{"formula": "TiAlN2", "sg": "I41/amd", "case": "F trapped at a vacancy of Ti", "xc": "PBEsol on rescaled r2SCAN geometries", "remark": "not checked against measurements; the lone vacancy reconstructs, with one Al atom moved from its own site to a site of Ti", "log10 of the vacancies per host atom needed to trap half of the F (100 °C)": -17.6, "log10 of the vacancies per host atom needed to trap half of the F (400 °C)": -9.8, "log10 of the vacancies per host atom needed to trap half of the F (800 °C)": -6.2}
{"formula": "single adatom of Cu on Ta(110) with one quarter of its top-layer sites taken by Ru", "xc": "r2SCAN+rVV10", "remark": "not checked against measurements; the added element's arrangement is assumed", "hopping diffusion barrier in the easiest direction [eV]": 0.488}
{"formula": "interstitial O in amorphous InGaZnO4 (cooled at 3 K/ps)", "case": "at a site where it rests at charge 0 as a peroxide ion, with O bonded to Ga at 1.93 Å, Ga at 1.94 Å, and O bonded to In at 2.25 Å, Zn at 2.38 Å", "xc": "DFT-HSE06", "remark": "a learned potential made the glass; not checked against measurements, and a related check on crystals missed; one site in one model", "transition level above valence band (0/-2) [eV]": 1.75}
{"formula": "S substituting for Si at the Σ11 (113)[1-10] symmetric tilt grain boundary in fluorite CoSi2", "case": "1.07 solute atoms per nm²", "xc": "LAK + Landauer transport", "remark": "the same calculation in r2SCAN missed its lab check on pure metals' clean boundaries; may not be converged", "specific resistance added to the clean boundary's [fΩ m²]": 0.4, "specific resistance [fΩ m²]": 2.46, "mean electron reflection probability [%]": 66.1, "Landauer conductance per area [×10¹⁵ S/m²]": 0.2688}
{"formula": "the reaction SiI2CH3* → CH3* + SiI2* on Si-terminated NbSi2(10-12)", "xc": "RPBE//rev-vdW-DF2", "activation barrier from the adsorbed reactant [eV]": 1.12}
{"formula": "Ru", "sg": "P63/mmc", "case": "Ti-C pair (Ti on Ru's site and interstitial C), 96-site supercell, 3.34 Å apart, sharing 3 host neighbours, C beside 6 Ru", "xc": "RPBE on rescaled r2SCAN geometries", "remark": "not checked against measurements", "binding energy (positive if they attract) [eV]": 0.145}
{"formula": "non-crystalline Al2O3 with 7.2 surface OH groups per square nanometer", "case": "MoCl5 adsorbed on a full inhibitor layer of ethanol (bound by EtOH + OH* → C2H5O* + H2O; 5.4 per nm²), 1.11 nm² surface unit cell, gas-phase pressure of 10 Pa", "xc": "transition-state theory on optB88-vdW//r2SCAN+rVV10", "remark": "not checked against measurements; one patch of a glass that a learned potential made; the slab has a lower form; with estimated vibrations", "log10 of the equilibrium fractional coverage by the intact molecule, ignoring reactions (400 °C)": -7.6}
{"formula": "a-SiCN:H with 39 at.% H (modeled as Si36N22C28H54)", "case": "reaction Si-N + NH3 → Si-NH2 + H-N of one molecule with one Si-N bond, one typical site, r(Si–N) = 1.72 Å, CN of attacked Si = 2 N + 2 C, CN of leaving N = 3 Si, θ(Si–N–Si) = 113°, 121° from the reacting bond", "xc": "r2SCAN+rVV10", "remark": "the glass is a bond-switching model", "zero-point correction to the energy of the molecule beside the bond before it reacts (relative to the free gas and the empty glass) [eV]": 0.03}
{"formula": "Li2AuSn", "sg": "F-43m, cubic", "case": "structure optimized with r2SCAN", "xc": "HSE06 + Boltzmann transport with a constant mean free path", "remark": "not checked against measurements", "transverse orbital magnetoresistance Δρ/ρ (averaged over three axes, with field times mean free path at 100 T nm) [%]": 0.65, "transverse orbital magnetoresistance Δρ/ρ (averaged over three axes, with field times mean free path at 1000 T nm) [%]": 22, "longitudinal orbital magnetoresistance Δρ/ρ (averaged over three axes, with field times mean free path at 100 T nm) [%]": 0.66, "longitudinal orbital magnetoresistance Δρ/ρ (averaged over three axes, with field times mean free path at 1000 T nm) [%]": 18}
{"formula": "Ir (fcc) sigma-7 (321)[-111] symmetric tilt grain boundary with S solute", "case": "one impurity atom per 0.83 nm²", "xc": "DFT-PBEsol", "remark": "the same calculation in r2SCAN missed its lab check", "segregation energy from a substitutional site in bulk Ir (negative if bound) (most stable site) [eV]": -2.03}
{"formula": "oxygen vacancy in 5:1:3 amorphous In-Ga-Zn oxide (In:Ga:Zn cation ratio)", "case": "number of atoms: 168, sample index: 5", "xc": "HSE06 + transition-state theory with r2SCAN prefactors", "remark": "a learned potential made the glass; not checked against measurements", "activation energy of the defect's diffusivity (charge +2, 100 to 400 °C) [eV]": 1.40, "log10 of the diffusivity's Arrhenius prefactor in cm²/s (charge +2, 100 to 400 °C)": -1.1}
{"formula": "a shorted capacitor of polar (Pca21) Hf0.5Zr0.5O2 (111) between Ru(0001) electrodes", "case": "6 cation planes thick, ordered alloy, hcp Ru strained to fit the film, abrupt single-domain model, polarization counted from cubic fluorite, with Nb in place of all the outermost cations and 1/2 O added for each outermost cation at its top interface, polarized toward the top interface, at the interface that the polarization points away from", "xc": "r2SCAN+rVV10", "remark": "not checked against measurements; the film became distorted at an interface", "distance from the film's outermost cations to the electrode's first plane [Å]": 2.89, "buckling of the electrode's first plane [Å]": 0.15, "Bader charge of the nearer half of the electrode [e/nm²]": 1.37, "mean Bader charge of the film's outermost O [e]": -1.24, "greatest height of the film's O beyond its outermost cations [Å]": 0.98}
{"formula": "the gas-phase dissociative ionization e⁻ + PdCl2(PMe3) → PdCl(PMe3) + Cl⁺ + 2 e⁻", "xc": "r2SCAN-D4//ωB97X-D3(BJ)", "remark": "not checked against measurements", "thermochemical threshold energy at 0 K [eV]": 16.57}
{"formula": "B1 magnesia", "case": "substitutional Sn on the Mg site, global-minimum configuration found for each charge state", "xc": "DFT-r2SCAN", "remark": "not checked against measurements", "relaxation volume (charge +2, Fermi level at the valence band top) [Å³]": 8.8, "relaxation volume (charge +2, Fermi level at the conduction band bottom) [Å³]": 28.4, "slope of the formation energy with tensile biaxial strain in the (001) plane (charge +2, Fermi level at the valence band top) [meV/%]": -128, "slope of the formation energy with tensile strain under uniaxial stress along [110] (charge +2, Fermi level at the valence band top) [meV/%]": -61}
{"formula": "gaseous Ga(AsH3)", "case": "name: (arsine)gallium", "xc": "ωB97X-D3(BJ)", "Hirshfeld charge on the Ga atom [e]": -0.09, "Hirshfeld charge on the arsine ligand [e]": 0.09, "Hirshfeld spin population on the Ga atom": 0.83, "Hirshfeld spin population on the arsine ligand": 0.17}
{"formula": "free pair of neutral lanthanum and bismuth atoms", "case": "lowest-energy state found, classical scattering from the repulsive branch, La incident on Bi at rest, as a function of laboratory energy", "xc": "scalar-relativistic r2SCAN", "remark": "not checked against measurements", "nuclear stopping cross section (at 166 eV) [eV Å²]": 534, "nuclear stopping cross section (at 499 eV) [eV Å²]": 1010, "nuclear stopping cross section (at 1665 eV) [eV Å²]": 1910, "nuclear stopping cross section (at 4994 eV) [eV Å²]": 3190}